C4H14Br2N2NiO6 (P21/c) by r²SCAN+U+rVV10 shifted to the HSE06 gap → real part of the refractive index for E ∥ b at 589 nm 1.68, index of refraction at 589 nm for light polarized 32° from the c-axis 1.69, refractive index for 589 nm light polarised at an angle of 11° to the a-axis 1.71
trigonal Cs3Na2PuCl9 (#164) by r²SCAN+rVV10 shifted to the HSE06 gap → real part of the refractive index at 589 nm with the electric field perpendicular to c 1.79, refractive index along the c axis at 589 nm 1.98
Cs2BeBr4 (P21/m) by r²SCAN+rVV10 shifted to the HSE06 gap → refractive index for 589 nm light polarised at an angle of 22° to the a-axis 1.74, real part of the refractive index for E ∥ b at 589 nm 1.74, index of refraction at 589 nm for light polarized 14° from the c-axis 1.75
dissakisite CaLaMgAl2Si3O12(OH) by r²SCAN shifted to the HSE06 gap → n (λ = 589 nm, E nearly ⊥ bc) 1.69, real part of the refractive index for E ∥ b at 589 nm 1.69, index of refraction at 589 nm for light polarized 6° from the c-axis 1.71
rhombohedral bismuth(III) telluride (#167) by r²SCAN+rVV10 shifted to the HSE06 gap → real part of the refractive index at 589 nm with the electric field perpendicular to c 5.09, refractive index along the c axis at 589 nm 5.18 [expt.: Bi2Te3 (R-3m): refractive index 9 (at 15000 nm); Bi2Te3 (phase not stated): refractive index 9.2 (single crystal, in the basal plane, over 8-14 um wavelength)]
orthorhombic Li4Ra3P4 (#71) by r²SCAN shifted to the HSE06 gap → refractive index along the a axis at 589 nm 3.08, real part of the refractive index for E ∥ b at 589 nm 3.22, refractive index along the c axis at 589 nm 3.13
monoclinic Ca2NiAsO6 (#11) by r²SCAN+U shifted to the HSE06 gap → real part of the refractive index for E ∥ b at 589 nm 1.26, refractive index for 589 nm light polarised at an angle of 41° to the a-axis 2.02, index of refraction at 589 nm for light polarized 38° from the c-axis 2.20
orthorhombic CsScF4 (#59) by r²SCAN shifted to the HSE06 gap → refractive index along the a axis at 589 nm 1.49, real part of the refractive index for E ∥ b at 589 nm 1.49, refractive index along the c axis at 589 nm 1.52